First-principles data

crystal, space group, case, functional, remark, calculated HOMO-LUMO energy gap ΔE_HL [eV]
In₅AlAs₄Sb₂, P3m1, "neutral In-on-As antisite (site 2 of 4), 36-atom supercell", PBEsol, "doubtful: the moment doesn't fit the electron count, so bands are partly filled on this k-mesh", 0.000